First-principles data

Si (No. 227), Ru_Si at the 30° Shockley partial, Burgers vector 1/6⟨112⟩, line along ⟨110⟩, glide plane (111), core structure: glide set, with its core atoms paired along the line, one defect per 15.4 Å of line
functional: r²SCAN
remark: not checked against measurements
ε(0/-1) − E_VBM,bulk at the core: 0.56 eV